Ga2Cu4Ca [#136] by r²SCAN → shear modulus 36 GPa, Young's modulus 95 GPa
Ga13Co4 [#12] by r²SCAN → shear modulus 43 GPa, Young's modulus 114 GPa
Pd2CaSi2 [#139] by r²SCAN → shear modulus 47 GPa, Young's modulus 125 GPa
Ni6NbZr [#187] by PBEsol → shear modulus 88 GPa, Young's modulus 232 GPa